According to r2SCAN+rVV10, neutral V_Ir in Ir3In7 in Im-3m (supercell size: 40 atoms, chemical potential limit: Ir-rich) (remark: doubtful) has an energy of formation of 0.66 eV.
According to OFR2, neutral Zn_i in BaSrZn2SiSn in P3m1 (vs. pure elements, 24 atoms/cell) (remark: doubtful: it includes the strain energy of another functional's geometry) has an energy of formation of 0.77 eV.
At the r²SCAN level, neutral V_Li (site 3 of 6) in Li14MnCuO9 in P3 (vs. pure elements, 25 atoms/cell) (remark: doubtful: it includes the strain energy of another functional's geometry) shows an energy of formation of 2.08 eV.
According to SOGGA, neutral V_Pd in 1T-PdSe2 (supercell size: 27 atoms, chemical potential limit: Se-rich) (remark: doubtful: it includes the strain energy of another functional's geometry) has an energy of formation of 1.53 eV.
At the optB88-vdW level, neutral V_S (6-fold site) in NaCdSbS3 in C2/c (vs. pure elements, 24 atoms/cell) (remark: doubtful: it includes the strain energy of another functional's geometry) shows an energy of formation of 2.25 eV.
At the HSE06 level, a neutral Fe vacancy in Sr2FeNiO6 in Fm-3m (40-atom cell, from the pure elements) (remark: doubtful: it includes the strain energy of another functional's geometry) shows an energy of formation of 10.38 eV.
According to r²SCAN, neutral V_Cu (site 2 of 2) in RhCu2In in I-4m2 (vs. pure elements, 32 atoms/cell) has an energy of formation of 0.76 eV.
At the SevenNet-0 (machine-learned potential) level, neutral V_O (site 2 of 2) in Pb2HfRuO6 in I4/m (vs. pure elements, 30 atoms/cell) shows an energy of formation of 3.29 eV.
According to r²SCAN, neutral V_Pt in CaPt4Ag in F-43m (vs. pure elements, 24 atoms/cell) has an energy of formation of 1.90 eV.
At the r²SCAN level, neutral Zn_Sc (8-fold site) in Sc4PtZn2Ga in R-3m (vs. pure elements, 32 atoms/cell) shows an energy of formation of 1.21 eV.
According to r2SCAN+D3(BJ), neutral Ca_Zn in Ca2ZnO3 in Immm (vs. pure elements, 30 atoms/cell) has an energy of formation of -3.52 eV.
According to PET-OMat-S (machine-learned potential), a neutral Si vacancy (site 3 of 9) in Sn2GeSi9 in P3m1 (48-atom cell, from the pure elements) has an energy of formation of 1.67 eV.
At the MS1 level, neutral Mg_Co in tetragonal Mg2CoH5 (vs. pure elements, 32 atoms/cell) shows an energy of formation of 4.14 eV.
At the HSE06 level, neutral V_Zr (site 2 of 2) in Zr3Pd3Zn2Al in Amm2 (vs. pure elements, 27 atoms/cell) (remark: doubtful: it includes the strain energy of another functional's geometry) shows an energy of formation of 3.19 eV.
According to PBEsol, neutral V_Pd (8-fold site) in Pd4CuAl3 in P4/mmm (vs. pure elements, 32 atoms/cell) has an energy of formation of 1.82 eV.
According to MS0, a neutral H interstitial in Pb5ZnS5Te in P1 (24-atom cell, from the pure elements) (remark: doubtful: it includes the strain energy of another functional's geometry) has an energy of formation of 0.86 eV.